V6Zr4BaO15 (space group #229) (temperature: 300) was studied in Boltzmann equation in PET-OMat, on a structure that the potential relaxed and DFT didn't, where its Tr(κL)/3 at 300 K (BTE, ML interatomic potential) equals 5.91 W m⁻¹ K⁻¹, its lattice contribution to the thermal conductivity at 300 K, maximum over all directions (Boltzmann transport, machine-learnt potential) equals 5.91 W m⁻¹ K⁻¹, its κL along the lowest-κ direction at 300 K (MLIP, BTE) equals 5.91 W m⁻¹ K⁻¹, its κL anisotropy (max/min) at 300 K from the phonon BTE with an ML potential equals 1.00, its average lattice thermal conductivity without isotope scattering at 300 K from the Boltzmann transport equation with a machine-learned interatomic potential equals 5.96 W m⁻¹ K⁻¹ and its mean relative phonon linewidth at 300 K (BTE, machine-learning potential) equals 1.34 %.
Within r2SCANh, MgGeTe2 (space group #156) is found to have a computed band gap of 2.15 eV.
Within r2SCAN, ordered Sn0.5Si0.5O2 (space group #2) is found to have a net magnetic moment μ of 0.00 μ_B/atom.
Within Boltzmann equation in r2SCAN+U, VMg2O3 (space group #12) is found to have a r2SCAN+U BTE mode-averaged phonon linewidth normalized by frequency at 300 K of 0.65 %.
Within r2SCAN, Zr9N8 (space group I4/mmm) is found to have a net magnetic moment μ of 0.00 μ_B/atom.
MoTiGdO6 (space group #26) was studied in derived from displacements and Berry phases for the dielectric response (r2SCAN+U), where its mean polar phonon frequency equals 48 cm^-1.
Within HSE06, Ga5La3O12 (space group #230) is found to have a ΔEf of -2.61 eV/atom.
Within r2SCAN, BaSc4O6 (space group Cmcm) is found to have a density ρ of 4.95 g cm⁻³, a formation energy ΔEcp relative to the most competing phases of 139 meV atom⁻¹, a cohesive energy Ec of 6.57 eV/atom and a N(EF) of 0.40 per eV per atom.